| Compound | Theory | Remark | Result | observed |
|---|---|---|---|---|
| monoclinic HfSe3 (001)/hexagonal AlN (11-20) interface | r2SCAN+rVV10 | - | interfacial work of separation 0.39 J/m²; minimum distance across the interface d_min 2.88 Å; interfacial dipole energy -0.66 eV | - |
| Mo2C (101)/Au (001) interface | r2SCAN+rVV10 | - | film–substrate separation 1.78 Å | - |
| crystalline Zr3AlN4 on amorphous Al2O3 with 2 O/nm² between them | r2SCAN with HSE06 band edges | a learned potential made the glass; doubtful | hole barrier height 4.954 eV | - |
| a-SiO1.71N0.19–single-layer WSe2 interface | r2SCAN with hybrid band edges | a learned potential made the glass; this method failed its lab check | conduction band step from WSe2 to SiO1.71N0.19 2.07 eV; valence band step from SiO1.71N0.19 to WSe2 4.713 eV | - |
| hexagonal WC (11-20) on a tetragonal PtS (101) substrate | r2SCAN+rVV10 with HSE06 band edges | this method failed a lab check: a barrier's change between two metals on one substrate | electron barrier height 0.68 eV; hole barrier height 0.89 eV | - |
| NbIr/ZnO (0001) | r2SCAN meta-GGA | - | interface energy per unit area -1.34 J/m² | - |
| MoSSe/HfSSe heterobilayer | r2SCAN+rVV10 | - | E_bind 15.74 meV/Å^2; interfacial distance 3.514 Å; interface dipole potential step -0.056 eV | - |
| Pt3Hf on amorphous HfO2 | r2SCAN meta-GGA | a learned potential made the glass | metal work function after separation from the dielectric 4.395 eV; work of adhesion Wad for rigid separation 2.334 J/m² | - |
| Pd(111) on SiO2(001) (α-cristobalite structure) | r2SCAN+rVV10 with HSE06 band edges | - | electron barrier height 3.84 eV | Pd on SiO2 (amorphous): Schottky barrier for electrons = 4.2 eV (film) |
| tetragonal Ni3P (110)/hexagonal AuSn (0001) interface | r2SCAN+rVV10 | - | interfacial work of separation 1.82 J/m²; minimum distance across the interface d_min 2.42 Å; work function of Ni3P minus that of AuSn 0.53 eV | - |
| Pm-3m ZrIr3(110) on P4/mbm Ta3B2(110) | r2SCAN+rVV10 | - | interfacial work of separation 5.72 J/m²; minimum distance across the interface d_min 2.46 Å; work function of ZrIr3 minus that of Ta3B2 -0.15 eV | - |
| orthorhombic PtF4 (100)/tetragonal PbClF (001) interface | r2SCAN+rVV10 | - | interfacial work of separation 0.72 J/m²; minimum distance across the interface d_min 2.29 Å; interfacial dipole energy 2.57 eV | - |